Computed values

Task: estimate the HSE result for a regular Si-Si bond near the interface of Si4O5N2 on Si(001) (0.1 Å into the amorphous Si4O5N2 from interface 2, total charge 0, reaction: Si-Si + HF → Si-F + H-Si) (remark: one path at one site in one model; the reactants have a lower arrangement; not checked against measurements).
Answer: forward barrier 1.56 eV and reaction energy (final less initial state) 0.43 eV

Task: estimate the HSE06 (partly with r2SCAN force constants) + T-matrix and Boltzmann transport result for Cr on Si's site in 4H-SiC (space group P63mc) (4H polytype, hexagonal (h) Si site, neutral, 2 unpaired electrons, 1e20 defects/cm³) (remark: the same calculation in r2SCAN missed its lab check; leaves out scattering by the defect's spin or reorientation; from a small supercell, whose images affect the defect strongly).
Answer: mean phonon-defect scattering rate from the mass change alone (2 THz) 0.056 ns⁻¹, mean phonon-defect scattering rate from the mass change alone (3 THz) 0.32 ns⁻¹, mean phonon-defect scattering rate from the mass change alone (4 THz) 1.3 ns⁻¹, mean phonon-defect scattering rate from the mass change alone (6 THz) 14 ns⁻¹, mean phonon-defect scattering rate from the mass change alone (8 THz) 80 ns⁻¹ and mean phonon-defect scattering rate from the mass change alone (12 THz) 42 ns⁻¹

Q: What does r²SCAN give for Zn diffusion along the Σ9 (221)[1-10] symmetric tilt grain boundary in fcc Al (remark: this method missed its lab check)?
A: The activation energy including any defect formation (along [1-10]) is 0.79 eV, the activation energy including any defect formation (along [11-4]) is 0.98 eV, the activation energy in the easiest direction minus the bulk's is -0.61 eV and the activation energy in the easiest direction minus the bulk's, plus the segregation energy is -0.76 eV.

Task: estimate the ωB97M-V//ωB97X-D3(BJ) result for the gas-phase dissociation RuI2(CO)⁻ → RuI2⁻ + CO (remark: not checked against measurements).
Answer: dissociation energy at 0 K 1.56 eV

Q: What does optB88-vdW//rev-vdW-DF2 give for the reaction CH3CH* → CH2CH* + H* on Al/Ni-terminated NiAl(110) (remark: the same calculation in rev-vdW-DF2 missed its lab check)?
A: The activation barrier from the adsorbed reactant is 0.66 eV.

Q: What does r2SCAN+rVV10 give for pseudomorphic Al on Fe(100) (3 monolayers)?
A: The work function is 4.32 eV, the shortest distance from the first layer to substrate Fe is 2.47 Å, the Bader charge per atom of the first layer is 1.01 e and the magnitude of the top layer's Hirshfeld spin moment per atom is 0.04 μB.

Task: estimate the r²SCAN result for sigma-5 (210)[001] symmetric tilt grain boundary in fcc Cu with Ru impurity (substituting on the most compressed Cu site, one solute atom per 0.86 nm²) (remark: this method missed its lab check).
Answer: segregation energy from a substitutional site in bulk Cu (negative if bound) 0.03 eV

Q: What does r2SCAN ΔSCF on r2SCAN+rVV10 geometries give for a C atom (in C8H19N2OW; bonded to 3 H and C; one of 6 alike) of the adsorbed product of the step O-W(NtBu)2(NMe2)* + H2O → O-W(NtBu)2(OH)* + HNMe2 (earlier: W(NtBu)2(NMe2)2 binds at O-H and loses NMe2 as HNMe2) on α-cristobalite SiO2(101) with 4.9 single silanols per nm² (coverage 0.61 per nm²) (remark: its lab check passed, but had no case like this; the product may have lower forms)?
A: The core-level C 1s binding energy (from the vacuum level of the adsorbate-free surface, calibrated to one measured line) is 289.93 eV.

Task: estimate the r2SCAN-D4//rev-vdW-DF2 result for the solid phase of Mn(CO)5Br (molecular crystal, space group Pnma, 4 formula units per primitive cell) (remark: the same calculation in rev-vdW-DF2 missed its lab check on differences between like compounds).
Answer: static sublimation energy (no vibrations) 82.7 kJ/mol, sublimation enthalpy at 298 K 77.9 kJ/mol and D4 dispersion part of the static sublimation energy 43.6 kJ/mol

Q: What does HSE give for Mg-doped monoclinic HfO2 (P21/c) with Mg on 6.25% of cation sites and charge-compensating vacancies on 3.12% of O sites (stress-free, one quasi-random Hf30Mg2O62 cell)?
A: The mean static permittivity (at fixed strain) is 16.3, the lowest principal static permittivity (at fixed strain) is 14.3, the middle principal static permittivity (at fixed strain) is 16.9 and the highest principal static permittivity (at fixed strain) is 17.8.

Task: estimate the LAK on r2SCAN geometries result for a Zn atom (bonded to 5 O; 2.45 Å from the defect) at interstitial H (charge -1; as H on metal; nearest metals In at 1.7 Å, Zn at 2.4 Å, Zn at 2.4 Å, Zn at 2.5 Å and In at 2.8 Å) in amorphous In-Ga-Zn oxide (In:Ga:Zn = 3:1:2) (remark: such values missed their lab check; a learned potential made the glass; usually not the lowest form at this charge).
Answer: quadrupole coupling C_Q of ⁶⁷Zn 27.9 MHz

Q: What does HSE give for O vacancy decorated with 2 H atoms near the amorphous Al2O3/amorphous InGaZn4O7 interface (6.4 Å into the amorphous InGaZn4O7 from interface 1) (remark: one site in one model; not checked against measurements)?
A: The binding energy (positive if bound) relative to 2 free H atoms (charge +1 before and after) is 4.97 eV and the binding energy (positive if bound) relative to 2 free H atoms (charge 0 before and after) is 4.91 eV.